With PET-MAD-S 1.6 (machine-learned potential), we obtain for Pd4Cu3Ga [I4/mmm] a lowest optical phonon at the zone centre (negative if imaginary) of 95.02 cm⁻¹.

With PET-MAD-S 1.6 (machine-learned potential), we obtain for Mg4Hf4Cu3AgAu4 [P-43m] a lowest optical phonon at the zone centre (negative if imaginary) of -30.37 cm⁻¹.